DFT results

With r2SCAN+SOC, we obtain for the (100) surface of In2PAs (Pca21) (3.6 Å film) a calculated VBM–CBM gap of 1.99 eV.

With HSEsol, we obtain for the (11-20) surface of LaY4Se5 (R-3m) (8.1 Å film) a calculated VBM–CBM gap of 0.00 eV.

Calculations on the (11-20) rhombohedral Mg<sub>8</sub>Ag<sub>6</sub>Sn surface (R-3, No. 148) (8.0 Å film) with r2SCAN meta-GGA yield a calculated VBM–CBM gap of 0.00 eV.

With HSE06 hybrid DFT, we obtain for tetragonal Cu<sub>2</sub>WSe<sub>4</sub> (P-42m, No. 111) a calculated VBM–CBM gap of 1.67 eV.

Calculations on the (100) triclinic V<sub>2</sub>AgO<sub>6</sub> surface (P-1, No. 2) (10.4 Å film) with GGA-PBEsol yield a calculated VBM–CBM gap of 0.00 eV.

Calculations on the (010) monoclinic Hf<sub>2</sub>CuGe surface (P2<sub>1</sub>/m, No. 11) (11.2 Å film) with HSE06 hybrid DFT yield a calculated VBM–CBM gap of 0.00 eV.

Calculations on triclinic NbSeSI<sub>2</sub> (P-1, No. 2) with HSE06+D3 yield a calculated VBM–CBM gap of 2.21 eV.

With PBEsol+DMFT, we obtain for PtCo2Rh3Al6 (Cmmm) a calculated VBM–CBM gap of 0.00 eV.

Calculations on the (101) tetragonal PtAl<sub>4</sub>Ge surface (P4/mmm, No. 123) (3.4 Å film) with BLYP yield a calculated VBM–CBM gap of 0.00 eV.

With GGA-PBEsol, we obtain for orthorhombic Nb<sub>2</sub>Pt<sub>3</sub> (Fmmm, No. 69) a calculated VBM–CBM gap of 0.00 eV.

Calculations on the (010) surface of InAl4PAs4 (Cm) (4.0 Å film) with rMS-RPBEl yield a calculated VBM–CBM gap of 2.18 eV.

Calculations on the (110) cubic MoAl surface (Fd-3m, No. 227) (8.7 Å film) with HSEsol yield a calculated VBM–CBM gap of 0.00 eV.

With HSE06 hybrid DFT, we obtain for tetragonal Zn<sub>2</sub>SnSiAs<sub>4</sub> (I-42m, No. 121) a calculated VBM–CBM gap of 0.74 eV.

With GGA-PBEsol, we obtain for Co3NiSiGe (Pmn21) a calculated VBM–CBM gap of 0.00 eV.

Calculations on the (11-20) trigonal BaLaAu<sub>2</sub>Sn<sub>2</sub> surface (P-3m1, No. 164) (9.6 Å film) with r2SCAN+SOC yield a calculated VBM–CBM gap of 0.00 eV.

With HSE06 hybrid DFT, we obtain for the (001) cubic PtS<sub>2</sub> surface (Fd-3m, No. 227) (10.0 Å film) a calculated VBM–CBM gap of 1.09 eV. In the lab, bulk PtS2 (P-3m1) shows a band gap of 0.95 eV.

With GGA-PBEsol, we obtain for monoclinic Hg<sub>2</sub>Mg<sub>3</sub>STe<sub>3</sub>Se (Pm, No. 6) a calculated VBM–CBM gap of 0.00 eV.

With HSE06 hybrid DFT, we obtain for the (110) tetragonal ScTiNi<sub>2</sub> surface (P4/mmm, No. 123) (4.3 Å film) a calculated VBM–CBM gap of 0.00 eV.

With MS-B86bl, we obtain for the (110) surface of Mg2SeTe (I-42d) (17.5 Å film) a calculated VBM–CBM gap of 3.09 eV.

Calculations on the (001) monoclinic SrAgCrTe<sub>3</sub> surface (P2<sub>1</sub>/m, No. 11) (9.4 Å film) with HSEsol yield a calculated VBM–CBM gap of 0.00 eV.

Calculations on the (100) orthorhombic Sr<sub>2</sub>CdAs<sub>2</sub> surface (Cmc2<sub>1</sub>, No. 36) (8.8 Å film) with r2SCAN+D3(BJ)-ATM yield a calculated VBM–CBM gap of 0.74 eV.

Calculations on tetragonal LiCu<sub>2</sub>TaS<sub>4</sub> (P-42m, No. 111) with GW (G₀W₀@r2SCAN) yield a calculated VBM–CBM gap of 3.07 eV.

Calculations on the (10-10) trigonal Hg<sub>2</sub>NbF<sub>6</sub> surface (P-31m, No. 162) (4.3 Å film) with HSE06 hybrid DFT yield a calculated VBM–CBM gap of 0.00 eV.

Calculations on an atomically thin sheet of CdI2-type CaI<sub>2</sub> (P-3m1, No. 164) (1 layer) with GW (G₀W₀@PBEsol) yield a calculated VBM–CBM gap of 7.05 eV. In experiments on bulk CaI2 (P-3m1), the band gap is 6.0 eV.

Calculations on the (11-20) rhombohedral KBiSTe surface (R3m, No. 160) (8.6 Å film) with DFT-LDA yield a calculated VBM–CBM gap of 1.58 eV.

Calculations on the (100) surface of Ca4BiTe2Br (I4/mmm) (9.4 Å film) with GAM yield a calculated VBM–CBM gap of 1.16 eV.

With WC, we obtain for orthorhombic CaNi<sub>2</sub>P<sub>4</sub> (Fddd, No. 70) a calculated VBM–CBM gap of 0.00 eV.

With HISS, we obtain for the (11-20) surface of CdZn3Te4 (R3m) (4.4 Å film) a calculated VBM–CBM gap of 3.37 eV.

Calculations on orthorhombic NaLi<sub>2</sub>AgI<sub>4</sub> (Aem2, No. 39) with GGA-PBEsol yield a calculated VBM–CBM gap of 2.83 eV.

With HSE06 hybrid DFT, we obtain for Ta2WMoP4(11-20) (P-6m2, #187) (4.9 Å slab) a calculated VBM–CBM gap of 0.00 eV.

With r2SCAN+rVV10, we obtain for the (110) orthorhombic ScTaCo<sub>2</sub>Bi<sub>2</sub> surface (Pmn2<sub>1</sub>, No. 31) (7.7 Å film) (remark: doubtful: the gap is so narrow that the bands may be crossed or inverted) a calculated VBM–CBM gap of 0.11 eV.

With GGA-PBEsol, we obtain for the (010) monoclinic GaAlPSb surface (Cm, No. 8) (4.1 Å film) a calculated VBM–CBM gap of 1.58 eV.